{"compound": "PbSnSSe", "space_group": "Amm2, no. 38", "system": "+1.6% uniaxial strain along [100]", "method": "vdW-DF-C09", "directional harmonic mean hole mass ⟨1/m_h*⟩⁻¹ [m_0]": 0.127, "energy difference ΔE with respect to the unstrained lattice [meV atom⁻¹]": 1.123, "longitudinal stress in uniaxial tension (+) or compression (−) [GPa]": 0.834}
{"compound": "MnSbS₃", "space_group": "C2/m, no. 12", "method": "rev-vdW-DF2", "directional harmonic mean hole mass ⟨1/m_h*⟩⁻¹ [m_0]": 0.604, "highest spin magnetic moment among all atomic sites [μ_B]": 2.510}
{"compound": "ordered Sn₀.₂₅Si₀.₇₅C", "space_group": "P-43m, no. 215", "method": "mBJ+SOC", "directional harmonic mean hole mass ⟨1/m_h*⟩⁻¹ [m_0]": 0.673}
{"compound": "YScGa₂O₆", "space_group": "P2₁/c, no. 14", "system": "-1% biaxial strain in the (001) plane", "method": "DFT (LDA)", "directional harmonic mean hole mass ⟨1/m_h*⟩⁻¹ [m_0]": 1.144}
{"compound": "Li₂NbAsO₆", "space_group": "R3, no. 146", "method": "WC", "remark": "doubtful", "directional harmonic mean hole mass ⟨1/m_h*⟩⁻¹ [m_0]": 3.086}
{"compound": "Tl2CdSnTe4", "space_group": "I-42m", "system": "-0.75% uniaxial strain along [110]", "method": "DFT-PBE", "directional harmonic mean hole mass ⟨1/m_h*⟩⁻¹ [m_0]": 0.434, "energy difference ΔE with respect to the unstrained lattice [meV atom⁻¹]": 0.180, "longitudinal stress in uniaxial tension (+) or compression (−) [GPa]": -0.198}
{"compound": "InGa3Al2N6", "space_group": "P3m1", "method": "DFT (LDA)", "directional harmonic mean hole mass ⟨1/m_h*⟩⁻¹ [m_0]": 0.630}
{"compound": "ordered Sc₀.₂₅Ga₀.₅Al₀.₂₅N", "space_group": "P-42m, no. 111", "method": "revPBE", "directional harmonic mean hole mass ⟨1/m_h*⟩⁻¹ [m_0]": 1.681}
{"compound": "ScGaAlN3", "space_group": "P3m1", "system": "+1.8% shear strain between [1-100] and [11-20]", "method": "DFT-PBE", "directional harmonic mean hole mass ⟨1/m_h*⟩⁻¹ [m_0]": 0.625, "energy difference ΔE with respect to the unstrained lattice [meV atom⁻¹]": 1.592, "shear stress σ_s [GPa]": 2.857}
{"compound": "8H-silicon carbide", "system": "+1.6% uniaxial strain along [1-100]", "method": "DFT-PBE", "directional harmonic mean hole mass ⟨1/m_h*⟩⁻¹ [m_0]": 0.565, "energy difference ΔE with respect to the unstrained lattice [meV atom⁻¹]": 3.735, "longitudinal stress in uniaxial tension (+) or compression (−) [GPa]": 7.164, "measured": "unstrained SiC (phase not stated): hole mass 1 m_e (mean value)"}
{"compound": "Mg2Zn3S5", "space_group": "R3m", "system": "+3% biaxial strain in the (0001) plane", "method": "DFT-PBEsol", "directional harmonic mean hole mass ⟨1/m_h*⟩⁻¹ [m_0]": 0.667, "energy difference ΔE with respect to the unstrained lattice [meV atom⁻¹]": 13.76, "average of the two in-plane principal stresses (tension taken as positive) [GPa]": 3.569}
{"compound": "SnCSi₂O₈", "space_group": "Imm2, no. 44", "method": "mBJ", "remark": "doubtful", "directional harmonic mean hole mass ⟨1/m_h*⟩⁻¹ [m_0]": 1.862}